Computed values

HSE06 + one-dimensional multiphonon theory run on α-alumina, Pb at the Al position (PbAl), M_tot = 1 μ_B at q = 0, M_tot = 0 μ_B at q = -1 (remark: such values missed their lab check badly, and real capture can be far faster) finished: electron trapping cross-section at room temperature, direct multiphonon mechanism, trap charge 0 before capture = 6.6e-23 cm², electron trapping cross-section at 150 K, direct multiphonon mechanism, trap charge 0 before capture = 9e-24 cm², electron trapping cross-section at 450 K, direct multiphonon mechanism, trap charge 0 before capture = 7.5e-22 cm², direct multiphonon rate coefficient for electron capture at room temperature into the defect with initial charge q = 0 = 1.3e-15 cm³/s, local Arrhenius activation energy of the electron-capture cross-section σn at about 300 K, trap charge 0 before capture = 0.13 eV
r2SCAN + one-dimensional multiphonon theory with HSE06 coupling run on baddeleyite-type hafnium oxide, vacancy–Sc defect pair (VO–ScHf), at the O site with 3 Hf neighbors (average distance 2.08 Å), spin moment 0 μB in the +1 charge state and 1 μB in the 0 charge state, with the 0 charge state in a metastable structure (remark: from an extrapolated curve; near or past the s-wave limit, so it only shows fast capture; such values missed their lab check badly, and real capture can be far faster) finished: electron trapping cross-section at room temperature, direct multiphonon mechanism, trap charge +1 before capture = 4.2e-14 cm²
DD-r2SCAN + one-dimensional multiphonon theory with HSE06 coupling run on 4H-silicon carbide (P6_3mc), interstitial Ru atom (Ru_{i}), spin state with total moment 1 μB for defect charge +1 and 0 μB for defect charge 0, metastable form of the defect at charge +1 (remark: one charge is never the lowest (negative U); other routes probably dominate; such values missed their lab check badly, and real capture can be far faster) finished: electron trapping cross-section at room temperature, direct multiphonon mechanism, trap charge +1 before capture = 2.3e-20 cm²